Computed values

According to HSE06@PBE, a (11-20) slab of ordered Mg₀.₅Zn₀.₅O in R-3m (slab thickness = 4.5 Å) has an E_vac − E_CBM of 3.73 eV.
According to HSE06 hybrid DFT, a (001) slab of laurite (RuS₂) (slab thickness = 8.4 Å) has an E_vac − E_CBM of 3.74 eV.
According to PBE+D3, a (11-20) slab of 3R-CuInO₂ (slab thickness = 10.1 Å) has an E_vac − E_CBM of 4.52 eV.
According to DFT (PBEsol), the (001) surface of moganite (SiO2) in C2/c (13.7 Å film) has an E_vac − E_CBM of 4.77 eV. Experimentally, SiO2 (amorphous) has an electron affinity of 0.9 eV (300 K, approximate).
At the DFT (PBEsol) level, a (0001) slab of InGaO₃ in R-3 (slab thickness = 4.7 Å) shows an E_vac − E_CBM of 3.97 eV.
At the RPBE level, a 2D form of WSSe in R3m (layer number N = 1) (remark: doubtful) shows an E_vac − E_CBM of 3.11 eV.
At the r2SCAN meta-GGA level, a 2D form of Al₂PBr shows an E_vac − E_CBM of 4.22 eV.
At the HSE06@PBE level, the (11-20) surface of Ga2S3 in R-3c (6.2 Å film) shows an E_vac − E_CBM of 4.73 eV.
According to r2SCAN meta-GGA, a (010) slab of Cd₂HgSeTe₂ in Imm2 (slab thickness = 4.6 Å) has an E_vac − E_CBM of 3.76 eV.
According to HSE06@PBE, a (10-10) slab of wurtzite ZnO in P6₃mc (slab thickness = 11.4 Å) has an E_vac − E_CBM of 4.86 eV. In experiments on the (10-10) surface of ZnO (P63mc), the electron affinity is 4.6 eV (single crystal, (10-10) face, sputtered and annealed, extrapolated to time zero after annealing, ARUPS).
According to DFT (PBEsol), a (100) slab of ordered Hf₀.₅Ti₀.₅O₂ in I-4m2 (slab thickness = 7.8 Å) has an E_vac − E_CBM of 3.95 eV.
At the HSE06 hybrid DFT level, a 2D form of BiScSTe₂ in R3m (thickness of 2 layers) (remark: doubtful) shows an E_vac − E_CBM of 5.84 eV.
According to LAK, a (0001) slab of 4H-Ge (20.0-Å-thick slab passivated with hydrogen) has an E_vac − E_CBM of 3.87 eV.
According to HSE06 hybrid DFT, the (110) surface of RbNaTiF6 in F-43m (12.0 Å film) has an E_vac − E_CBM of 3.52 eV.
At the DFT (PBE) level, a (11-20) slab of ordered PbS₀.₈Se₀.₂ in R-3m (slab thickness = 6.4 Å) shows an E_vac − E_CBM of 4.24 eV.
According to DFT (PBE), a (010) slab of Ge₂SiN₄ in P2₁/m (slab thickness = 6.1 Å) has an E_vac − E_CBM of 4.81 eV.